Calculated properties

[r2SCAN+rVV10] Cu(111) (clean surface), full inhibitor layer of CF3C2H4SH (bound by CF3C2H4SH → C3H4SF3* + ½ H2), 1.48 nm² supercell, coverage of 6.1 molecules/nm²: mean length of the S-Cu bonds to the surface = 2.30 Å, mean Bader charge of a molecule's largest adsorbed fragment = -0.42 e, change in the cell's dipole moment from the uninhibited surface (positive if its positive end points outward) = -0.42 e Å